DFT results

At the HSE06 level, O substituting for B in FeNiB (space group Pnma) (1 in 8) shows an energy of substitution of 0.41 eV. At the HSE06 level, a germanium-on-arsenic substitution (next to 4 Al) in monoclinic ordered Ga0.6Al0.4As0.6Sb0.4 (space group C2, no. 5) (1 in every 9 substituted) (remark: doubtful) shows an energy of substitution of 1.98 eV. At the PBEsol level, a bismuth-on-germanium substitution (next to 6 Hf and 3 Pd) in trigonal HfPdGe (space group P31m, no. 157) (1 in every 9 substituted) shows an energy of substitution of 2.06 eV. According to r2SCAN+SOC, Mo substituting for V in ZrV2B2 (space group I4/mmm) (1 in 10) has an energy of substitution of 0.17 eV. According to LDA, an arsenic-on-iridium substitution in L10 VIr (1 in every 16 substituted) (remark: doubtful: it includes the strain energy of another functional's geometry) has an energy of substitution of 0.28 eV. According to r2SCAN, a calcium-on-magnesium substitution in cubic MgRh2 (space group Fd-3m, no. 227) (1 in every 8 substituted) has an energy of substitution of -0.55 eV. According to PET-MAD-S 1.6 (machine-learned potential), a tellurium-on-phosphorus substitution in tetragonal AgIn3P2Se2 (space group P-4m2, no. 115) (1 in every 8 substituted) has an energy of substitution of 0.21 eV. According to MACE-MPA-0 (machine-learned potential), a rubidium-on-potassium substitution (site 1 of 2) in trigonal K3Ta2PbO9 (space group P-3m1, no. 164) (1 in every 6 substituted) has an energy of substitution of 0.40 eV. According to PET-OMat-S (machine-learned potential), a nickel-on-gold substitution (next to 6 Sb) in cubic Au4GeSb3 (space group Pm-3m, no. 221) (1 in every 16 substituted) has an energy of substitution of -0.26 eV. According to N12, a zinc-on-indium substitution (next to 3 P and 1 Sb) in monoclinic In2GaP2Sb (space group Cm, no. 8) (1 in every 12 substituted) has an energy of substitution of -0.02 eV. At the PBEsol level, a silver-on-lead substitution (site 5 of 6) in monoclinic Pb6S2Se3Te (space group Pm, no. 6) (1 in every 12 substituted) shows an energy of substitution of 1.53 eV. At the HSE06 level, an aluminum-on-cadmium substitution in orthorhombic Ca5Cu2Cd (space group Fmmm, no. 69) (1 in every 4 substituted) shows an energy of substitution of 0.25 eV. At the PET-MAD-S 1.6 (machine-learned potential) level, a titanium-on-zirconium substitution (next to 3 C and 3 N) in monoclinic Hf5Zr2C3N4 (space group Cm, no. 8) (1 in every 6 substituted) shows an energy of substitution of 0.24 eV. According to HSE06, a silver-on-magnesium substitution (site 3 of 3) in monoclinic ordered Mg0.625Zn0.375O (space group P2/m, no. 10) (1 in every 10 substituted) has an energy of substitution of 6.97 eV. At the r2SCAN level, a silver-on-zinc substitution in tetragonal La3Zn2Ga (space group P4/mmm, no. 123) (1 in every 8 substituted) shows an energy of substitution of 0.12 eV. At the LDA level, Ge substituting for C in Sc2C3N6 (space group R-3c) (1 in 12) (remark: doubtful: it includes the strain energy of another functional's geometry) shows an energy of substitution of 2.35 eV.